compound & symmetry & theory & superconducting critical temperature Tc (anisotropic Migdal–Eliashberg) [K] \\
\hline
TiMo2C2 & R-3m, #166 & anisotropic Eliashberg theory in PBEsol & 8.7 \\
Ra5ThAu2Hg2 & P4/mmm, #123 & anisotropic Eliashberg theory in PBEsol & 1.2 \\
Zr4Nb4Ni & C2/m, #12 & anisotropic Eliashberg theory in PBEsol & 12.4 \\
NaBi3 & Pm-3m, #221 & anisotropic Eliashberg theory in PBEsol & 7.1 \\